{"formula": "LaCuS2", "sg": "P3m1", "case": "at 3 GPa", "xc": "r2SCAN", "volumetric strain [%]": -3.975}
{"formula": "ScAgO2", "sg": "P63/mmc", "case": "at 12 GPa", "xc": "r2SCAN", "volumetric strain [%]": -7.464}
{"formula": "CdZn2In2O6", "sg": "R3m", "case": "at 10 GPa", "xc": "HSE06", "volumetric strain [%]": -5.952}
{"formula": "NaSc2BiO6", "sg": "R3", "case": "at 8 GPa", "xc": "HSE06", "volumetric strain [%]": -5.456}
{"formula": "SrB2PtO6", "sg": "R-3", "case": "at 2 GPa", "xc": "r2SCAN", "volumetric strain [%]": -1.570}
{"formula": "chalcopyrite MgSiAs2", "sg": "I-42d", "case": "at 2 GPa", "xc": "r2SCAN", "volumetric strain [%]": -2.861}
{"formula": "Mg5CdPt4Au2", "sg": "I4/mmm", "case": "at 15 GPa", "xc": "r2SCAN", "volumetric strain [%]": -9.285}
{"formula": "Sr2CuO4", "sg": "I4/mmm", "case": "at 4 GPa", "xc": "r2SCAN", "volumetric strain [%]": -3.051}
{"formula": "cristobalite-type BPO4", "sg": "I-4", "case": "at 12 GPa", "xc": "r2SCAN", "volumetric strain [%]": -14.41}
{"formula": "ZrSiC2", "sg": "P3m1", "case": "at 7.5 GPa", "xc": "r2SCAN", "volumetric strain [%]": -4.118}
{"formula": "GaN", "sg": "R3m", "case": "at 2.5 GPa", "xc": "r2SCAN", "volumetric strain [%]": -1.227}
{"formula": "Sn6STe5", "sg": "P-3m1", "case": "at 4 GPa", "xc": "r2SCAN", "volumetric strain [%]": -7.263}
{"formula": "K3ClBr2", "sg": "P-3m1", "case": "at 0.5 GPa", "xc": "r2SCAN", "volumetric strain [%]": -2.742}
{"formula": "ZrTiAs", "sg": "I4/mmm", "case": "at 10 GPa", "xc": "r2SCAN", "volumetric strain [%]": -5.937}
{"formula": "Na4Be4AsP3", "sg": "I4mm", "case": "at 3 GPa", "xc": "r2SCAN", "volumetric strain [%]": -4.955}
{"formula": "TaNb2Au6", "sg": "R-3m", "case": "at 8 GPa", "xc": "r2SCAN", "volumetric strain [%]": -3.567}
{"formula": "RbLiSnCl6", "sg": "P312", "case": "at 3 GPa", "xc": "r2SCAN", "volumetric strain [%]": -13.61}
{"formula": "AlB2N3", "sg": "P-4m2", "case": "at 1.5 GPa", "xc": "HSE06", "volumetric strain [%]": -0.463}
{"formula": "CaBi2ZrO6", "sg": "R3", "case": "at 3 GPa", "xc": "r2SCAN", "volumetric strain [%]": -3.746}
{"formula": "GaAl5P6", "sg": "P-4m2", "case": "at 4 GPa", "xc": "r2SCAN", "volumetric strain [%]": -3.989}
{"formula": "GaAl2P3", "sg": "P3m1", "case": "at 2 GPa", "xc": "r2SCAN", "volumetric strain [%]": -2.104}
{"formula": "B2NP", "sg": "P-4m2", "case": "at 2 GPa", "xc": "r2SCAN", "volumetric strain [%]": -0.847}
{"formula": "PtS", "sg": "P42/mmc", "case": "at 3 GPa", "xc": "r2SCAN", "volumetric strain [%]": -2.097}
{"formula": "IrNiCu", "sg": "I4mm", "case": "at 7.5 GPa", "xc": "r2SCAN", "volumetric strain [%]": -2.951}
{"formula": "Ga2AlAs3", "sg": "I-4m2", "case": "at 1 GPa", "xc": "r2SCAN", "volumetric strain [%]": -1.301}
{"formula": "ScAlN2", "sg": "I41/amd", "case": "at 12 GPa", "xc": "PBEsol", "volumetric strain [%]": -4.703}
{"formula": "MoSbBi", "sg": "I4/mmm", "case": "at 2 GPa", "xc": "rVV10", "volumetric strain [%]": -3.750}
{"formula": "Al3AsSb2", "sg": "P3m1", "case": "at 2 GPa", "xc": "r2SCAN", "volumetric strain [%]": -3.036}
{"formula": "In5Ga2P5As2", "sg": "R3m", "case": "at 2 GPa", "xc": "HSE06", "volumetric strain [%]": -2.682}
{"formula": "Mg3Zn2O5", "sg": "I4/mmm", "case": "at 3 GPa", "xc": "r2SCAN", "volumetric strain [%]": -1.591}
{"formula": "Ti2PtPdGa2", "sg": "P-6m2", "case": "at 4 GPa", "xc": "PBEsol", "volumetric strain [%]": -2.306}
{"formula": "TlSe-type InGaTe2", "sg": "I4/mcm", "case": "at 4 GPa", "xc": "r2SCAN", "volumetric strain [%]": -11.63}